SnPd5Mg6(001) surface in No. 71, 13.3 Å thick | HSE | theoretical electronic band gap: 0.00 eV
GaAuZr(11-20) surface in No. 187, 4.3 Å thick | HISS | theoretical electronic band gap: 0.00 eV
InAuZrTe3, (010) film, about 8 Å thick (on the ordered crystal's own axes), with Ag for the outermost In | HSE | theoretical electronic band gap: 0.00 eV
1T-PdSe2 | r²SCAN+D3(BJ) | theoretical electronic band gap: 0.00 eV; vs observed: PdSe2 (Pbca): band gap = 0.4 eV (thermal gap)
Ta4GaTe2Se2S4 in Imm2 | optB88-vdW | theoretical electronic band gap: 0.00 eV
CdVI4 in No. 12 | HSE06+D3 | theoretical electronic band gap: 2.41 eV
ReTl2Cl2Br4(110) surface in No. 12, 23.0 Å thick | HSE (remark: not the ground state) | theoretical electronic band gap: 2.35 eV
Nb10Mo in C2/m | r²SCAN+SOC | theoretical electronic band gap: 0.00 eV